Simulation summary

At the RPBE//rev-vdW-DF2 level, the elementary step Ru(C2H5)Cp(CO)2* → Ru(CH3CH)Cp(CO)2* + H* on the Ru(0001) surface precovered with 5.0 C<sub>2</sub>H<sub>5</sub> species per nm² (simulation cell of 1.59 nm² in the surface plane) (remark: the layer rearranges into a higher form than its reference, and a lower one may exist; the search may have missed a lower arrangement of the layer; the reactant is unbound in this method, so this means little) shows an activation barrier from the adsorbed reactant of 0.69 eV.

At the HSE06 level, Ti on Se's site in free-standing monolayer InSe (remark: the same atoms are lower as another defect; a lower bound, as the guest's own compounds aren't counted; not checked against measurements) shows a formation energy when neutral (In-rich, with Ti from hcp Ti) of 2.33 eV and a formation energy when neutral (Se-rich, with Ti from hcp Ti) of 3.62 eV.

According to rev-vdW-DF2//r²SCAN+rVV10, the ligand transfer O* + Hacnac → O-H* + acnac* (acnac = 4-iminopent-2-en-2-olate), which hands acnac to a top Al atom (originally bonded to 3 O) on clean (0001)-oriented α-Al<sub>2</sub>O<sub>3</sub> slab (lateral cell area of 1.37 nm²) (remark: not checked against measurements) has an activation barrier (from the adsorbed state) of 0.41 eV, a transition-state energy (relative to the separated reactants) of -1.87 eV and a reverse barrier of 0.79 eV.

According to DD-r²SCAN, P on C's site next to a vacancy of C in 4H-SiC [P63mc] (on the hexagonal site of C and the quasi-cubic site of C, net spin 1 μB at charge +2 and 0 μB at charge +1, in a metastable form at charge +2) (remark: such values missed their lab check) has a vertical emission energy if radiative (electron capture at charge +2) of 1.71 eV, a vertical photoionization energy (electron release from charge +1) of 2.95 eV, a vertical emission energy if radiative (hole capture at charge +1) of 0.55 eV and a vertical photoionization energy (hole release from charge +2) of 1.79 eV.

At the binary-encounter-Bethe (BEB) theory on G0W0 levels//ωB97X-D3(BJ) level, gaseous Co(CO)2(NO) (name: dicarbonyl(nitrosyl)cobalt) (remark: not checked against measurements; spin-contaminated) shows a peak total electron-impact ionization cross section of 13.2 Å² and an electron energy at the peak of the ionization cross section of 101 eV.

According to DD-PBE0, substitutional Cl on the O site in amorphous Ga-Zn-O (Ga:Zn = 5:1) (O site, d(Ga–O) = 1.86, 1.86, 1.95 Å in the defect-free cell, E<sub>F</sub> = E<sub>CBM</sub>, chemical potentials from ½Cl<sub>2</sub> and ½O<sub>2</sub>) (remark: a learned potential made the glass; not checked against measurements; one site in one model; the ion has left its site, so it's more like an interstitial near a neutral vacancy) has a formation energy (charge -1) of 1.56 eV.

At the PBEsol level, the band of the Si-H stretch of SiH bonded to Ge and two Si (one mode per cell) beside the reacting site before the step SiHCl3(g) → SiHCl2* + Cl* (at two bonded surface atoms (bare Ge and bare Ge)) on Si(110) slab with H atoms on the remaining surface sites (lateral cell size 1.3 nm²) shows a harmonic wavenumber of 2061 cm-1.

According to G0W0@ωB97X-D3(BJ)//ωB97X-D3(BJ), gaseous CClBr3 (name: tribromochloromethane) has a binding energy of occupied level 7 (counted from the highest, with levels of like energy grouped) of 19.9 eV.